Simulation summary

We ran DFT-PBEsol on Si3Sb4 (space group P63/m) and found that its elastic constant C11 is 48.39 GPa, its elastic constant C12 is 23.91 GPa, its elastic constant C13 is 32.69 GPa, its elastic constant C33 is 67.95 GPa and its elastic constant C44 is -7.34 GPa. We ran SevenNet-l3i5 (machine-learned potential) on ZrVBi intermetallic (space group I4/mmm) and found that its elastic constant C11 is 94.80 GPa, its elastic constant C12 is 79.20 GPa, its elastic constant C13 is 33.11 GPa, its elastic constant C33 is 101.1 GPa and its elastic constant C44 is -5.12 GPa. When YGa2Ge2 (space group I4/mmm) is calculated with PET-OMAD-S (machine-learned potential) (remark: doubtful: the cell is unstable against strain in DFT), the elastic constant C11 is 78.10 GPa, the elastic constant C12 is 73.67 GPa, the elastic constant C13 is 55.31 GPa, the elastic constant C33 is 130.0 GPa and the elastic constant C44 is 5.40 GPa. When ZnSn₂ intermetallic (space group Fm3̄m) is calculated with DFT-PBEsol, the elastic constant C11 is 78.61 GPa, the elastic constant C12 is 45.82 GPa, the elastic constant C44 is -3.63 GPa, the Drude plasma energy (mean over directions) is 7.436 eV and the resistivity times mean free path, ρλ (mean over directions) is 11.06 10⁻¹⁶ Ω m². We ran MACE-MPA-0+D3(BJ) (machine-learned potential) on CsNaCl₂ (cesium sodium chloride) (space group P4/nmm) (remark: doubtful: the cell is unstable against strain in DFT) and found that its elastic constant C11 is 13.23 GPa, its elastic constant C12 is 34.14 GPa, its elastic constant C13 is 6.53 GPa, its elastic constant C33 is 30.37 GPa and its elastic constant C44 is 3.40 GPa. When RhAg2CuAl4 (space group P3m1) is calculated with SevenNet-0 (machine-learned potential), the elastic constant C11 is -153.1 GPa, the elastic constant C12 is 409.6 GPa, the elastic constant C13 is 82.85 GPa, the elastic constant C33 is 155.7 GPa and the elastic constant C44 is -24.19 GPa. We ran SevenNet-l3i5 (machine-learned potential) on Sn₃TaC (tin tantalum carbide) (space group Pm3̄m) and found that its elastic constant C11 is 100.5 GPa, its elastic constant C12 is 107.3 GPa and its elastic constant C44 is 4.78 GPa. We ran DFT-PBEsol on ZrCu4Sn (space group F-43m) (remark: doubtful: the cell is unstable against strain in DFT) and found that its elastic constant C11 is 109.8 GPa, its elastic constant C12 is 149.6 GPa and its elastic constant C44 is 23.98 GPa. We ran SevenNet-0 (machine-learned potential) on NbAuAg intermetallic (space group Cmme) (remark: doubtful: it relaxed to a cell whose proportions differ from the given one's by over 8%) and found that its elastic constant C11 is 99.58 GPa, its elastic constant C12 is 108.2 GPa, its elastic constant C13 is 106.7 GPa, its elastic constant C33 is 120.2 GPa and its elastic constant C44 is 24.66 GPa. When NaIrF₆ (sodium iridium fluoride) (space group R3̄m) is calculated with SevenNet-0 (machine-learned potential) (remark: doubtful: the cell is unstable against strain in DFT), the elastic constant C11 is -14.55 GPa, the elastic constant C12 is 61.92 GPa, the elastic constant C13 is 20.67 GPa, the elastic constant C33 is 44.28 GPa and the elastic constant C44 is -2.27 GPa. When ZrMo₃Ge₂ (zirconium molybdenum germanide) (space group I4mm) is calculated with PET-MAD-S 1.6 (machine-learned potential) (remark: doubtful: it relaxed to a cell whose proportions differ from the given one's by over 8%), the elastic constant C11 is 182.3 GPa, the elastic constant C12 is 212.1 GPa, the elastic constant C13 is 140.3 GPa, the elastic constant C33 is 290.8 GPa and the elastic constant C44 is 55.10 GPa. When RbCsO (rubidium cesium oxide) (space group F4̄3m) is calculated with SevenNet-0 (machine-learned potential), the elastic constant C11 is 53.38 GPa, the elastic constant C12 is 2.30 GPa and the elastic constant C44 is -8.31 GPa. When KAuSi₂ (potassium gold silicide) (space group P4/mmm) is calculated with DFT-PBEsol (remark: doubtful: the cell is unstable against strain in DFT), the elastic constant C11 is 13.30 GPa, the elastic constant C12 is 6.34 GPa, the elastic constant C13 is -0.63 GPa, the elastic constant C33 is 221.5 GPa and the elastic constant C44 is -10.74 GPa. We ran PET-OMAD-S (machine-learned potential) on SrAg2Te2 (space group P-3m1) (remark: doubtful: the cell is unstable against strain in DFT) and found that its elastic constant C11 is 69.49 GPa, its elastic constant C12 is 36.56 GPa, its elastic constant C13 is 32.83 GPa, its elastic constant C33 is 65.30 GPa and its elastic constant C44 is -5.51 GPa. When Rb₂BaPtO₄ (rubidium barium platinum oxide) (space group I4̄m2) is calculated with MACE-MPA-0 (machine-learned potential), the elastic constant C11 is 71.39 GPa, the elastic constant C12 is 73.96 GPa, the elastic constant C13 is 15.11 GPa, the elastic constant C33 is 65.51 GPa and the elastic constant C44 is 6.98 GPa. We ran PET-MAD-S 1.6 (machine-learned potential) on GaIn₄NSb₄ (space group R3m) and found that its elastic constant C11 is 46.72 GPa, its elastic constant C12 is 57.52 GPa, its elastic constant C13 is 31.54 GPa, its elastic constant C33 is 99.58 GPa and its elastic constant C44 is 14.80 GPa. We ran MACE-MPA-0 (machine-learned potential) on TiIrAgGa intermetallic (space group F4̄3m) and found that its elastic constant C11 is 142.2 GPa, its elastic constant C12 is 170.4 GPa and its elastic constant C44 is 61.26 GPa. We ran PET-MAD-S 1.6+D3(BJ) (machine-learned potential) on Na₂AlF₅ (sodium aluminum fluoride) (space group P4/mmm) (remark: doubtful: the cell is unstable against strain in DFT) and found that its elastic constant C11 is 70.02 GPa, its elastic constant C12 is 7.63 GPa, its elastic constant C13 is 11.01 GPa, its elastic constant C33 is 173.7 GPa and its elastic constant C44 is -10.59 GPa. We ran EAM (force field) on MoNiAl₂ intermetallic (space group Fm3̄m) and found that its elastic constant C11 is 62.73 GPa, its elastic constant C12 is 93.29 GPa and its elastic constant C44 is 35.75 GPa. We ran DFT-PBEsol on plattnerite (O₂Pb) (remark: doubtful: the cell is unstable against strain in DFT) and found that its elastic constant C11 is 101.7 GPa, its elastic constant C12 is 149.4 GPa, its elastic constant C13 is 116.3 GPa, its elastic constant C33 is 262.9 GPa and its elastic constant C44 is 43.92 GPa. When As₄Ca₂SiSn (space group I4̄) is calculated with PET-OMAD-S (machine-learned potential), the elastic constant C11 is 105.7 GPa, the elastic constant C12 is 45.37 GPa, the elastic constant C13 is 31.43 GPa, the elastic constant C33 is 27.17 GPa and the elastic constant C44 is 11.74 GPa. We ran DFT-PBEsol on CuSnCl6 (space group R-3) (remark: doubtful: the cell is unstable against strain in DFT) and found that its elastic constant C11 is 20.32 GPa, its elastic constant C12 is 32.76 GPa, its elastic constant C13 is 23.46 GPa, its elastic constant C33 is 68.84 GPa and its elastic constant C44 is -16.24 GPa. We ran hybrid DFT (HSE06) on HfMoSn intermetallic (space group I4/mmm) (remark: doubtful: the cell is unstable against strain in DFT) and found that its elastic constant C11 is 90.99 GPa, its elastic constant C12 is 155.0 GPa, its elastic constant C13 is 106.6 GPa, its elastic constant C33 is 280.0 GPa and its elastic constant C44 is 32.28 GPa. We ran SevenNet-0 (machine-learned potential) on Sc₂LiCuO₄ (scandium lithium copper oxide) (space group R3̄m) (superlattice, 1/1 stacking) and found that its elastic constant C11 is 196.0 GPa, its elastic constant C12 is 72.04 GPa, its elastic constant C13 is 70.81 GPa, its elastic constant C33 is 288.1 GPa and its elastic constant C44 is -6.61 GPa. When RbCl2F (space group P4/mmm) is calculated with DFT (LDA), the elastic constant C11 is 38.49 GPa, the elastic constant C12 is 21.59 GPa, the elastic constant C13 is 7.84 GPa, the elastic constant C33 is 124.3 GPa and the elastic constant C44 is -0.86 GPa. We ran hybrid DFT (HSE06) on MoRuAu intermetallic (space group I4mm) (remark: doubtful: the cell is unstable against strain in DFT) and found that its elastic constant C11 is 229.8 GPa, its elastic constant C12 is 344.5 GPa, its elastic constant C13 is 181.1 GPa, its elastic constant C33 is 285.2 GPa and its elastic constant C44 is 104.3 GPa. When NbCo₂Pt intermetallic (space group Fm3̄m) is calculated with DFT-PBEsol (remark: doubtful: the cell is unstable against strain in DFT), the elastic constant C11 is 186.6 GPa, the elastic constant C12 is 283.8 GPa and the elastic constant C44 is 115.4 GPa. When Zn3Si5 (space group R-3m) is calculated with MACE-MPA-0 (machine-learned potential), the elastic constant C11 is 80.31 GPa, the elastic constant C12 is 59.22 GPa, the elastic constant C13 is 74.15 GPa, the elastic constant C33 is 112.0 GPa and the elastic constant C44 is 44.88 GPa. When GaTiO (space group P4/nmm) is calculated with MACE-MPA-0 (machine-learned potential), the elastic constant C11 is 49.57 GPa, the elastic constant C12 is 71.53 GPa, the elastic constant C13 is 78.03 GPa, the elastic constant C33 is 424.8 GPa and the elastic constant C44 is 4.92 GPa. When Ta₂PdAu₃ intermetallic (space group P4mm) is calculated with MACE-MPA-0 (machine-learned potential) (remark: doubtful: the cell is unstable against strain in DFT), the elastic constant C11 is 242.2 GPa, the elastic constant C12 is 247.7 GPa, the elastic constant C13 is 175.1 GPa, the elastic constant C33 is 336.8 GPa and the elastic constant C44 is 81.83 GPa. We ran DFT-PBEsol on CuPtAgAl (space group F-43m) (remark: doubtful: the cell is unstable against strain in DFT) and found that its elastic constant C11 is 157.9 GPa, its elastic constant C12 is 173.7 GPa and its elastic constant C44 is 53.14 GPa. When CsOsF₆ (cesium osmium fluoride) (space group R3̄) is calculated with SevenNet-0 (machine-learned potential), the elastic constant C11 is 23.20 GPa, the elastic constant C12 is 7.97 GPa, the elastic constant C13 is 4.47 GPa, the elastic constant C33 is 21.07 GPa and the elastic constant C44 is -0.40 GPa.